WC gives ScZrV2Bi2 (I4mm) (on the lattice of ScZrV2Sb2) a density of states within about 0.2 eV of the Fermi level of 0.595 states/eV per atom.
mTASK predicts that In₃Sc₂YS₆ (C2/m) (remark: doubtful) has a mean electron effective mass of 0.92 electron masses.
r2SCAN gives NbZr3C4 (Pmmm) a calculated band gap of 0.00 eV.
HSE06 gives V2Ga3 (C2/m) a lowest optical phonon at the zone centre (negative if imaginary) of 120.6 cm⁻¹.
HSE06+D3(BJ) gives TaNaOCl₄ (C2) (remark: doubtful) a hole mass (harmonic mean over directions) of 2.620 m_e.
PBEsol gives Cs2TiBr5I (I4mm) (remark: doubtful) a static dielectric constant of 8.9.
rVV10 gives Mn5Pt (Cmmm) a net magnetic moment of 0.44 μB per atom.
HSE06 predicts that ordered Sn₀.₁₂₅Ge₀.₇₅Si₀.₁₂₅ (I4̄) (+3% biaxial strain in the (001) plane) has a calculated smallest direct gap of 0.227 eV, an energy relative to the unstrained cell of 17.59 meV/atom and a mean in-plane stress, positive in tension of 4.069 GPa.